crystal & symmetry & functional & enthalpy of formation [eV/atom] \\
\hline
MgRh2Al3 & Cmcm & r²SCAN & -0.7 \\
Sn$_2$Sr$_3$Ge$_2$ & Immm & r²SCAN & -0.6 \\
Al$_4$AgSr & Cmcm & r²SCAN & -0.1 \\
Pu$_2$CsBr$_6$ & C2/m & r²SCAN+rVV10 & -1.9 \\
C$_{14}$H$_{12}$IN$_3$O$_6$ & P$\bar{1}$ & r²SCAN+rVV10 & -0.2 \\
VNiSe$_2$ & P2$_1$/m & r²SCAN & -0.7 \\
Sr5Mg4Al & P4/mmm & r²SCAN & -0.1 \\
Sn$_9$In$_2$Ba & R$\bar{3}$m & r²SCAN & 0.0 \\
RhEuSiN & P4/nmm & r²SCAN & -1.3 \\
CsKHg2SbAs & P3m1 & r²SCAN+rVV10 & -0.4 \\
CuAg3Au4 & I4/mmm & r²SCAN & -0.1 \\
Y6InAl5 & Immm & r²SCAN & -0.5 \\